| Crystal | Case | Theory | Remark | Cu 2p3/2 binding energy (referenced to the Fermi level, calibrated to one measured line) [eV] | Binding energy offset of the copper 2p3/2 photoemission peak from the substrate's own peak [eV] |
|---|---|---|---|---|---|
| adsorbate-free Cu (111) facet | surface Cu atom (bonded to 9 Cu, and to C of the adsorbate; 0.1 Å above the adsorbate-free surface's top heavy atom; one of 3 alike) beside the adsorbed product of the step AlMe3 → AlMe2* + Me*, coverage 1.14 per nm² | RPBE ΔSCF on r2SCAN+rVV10 geometries | its lab check passed, but had no case like this; the product may have lower forms | 932.64 | -0.17 |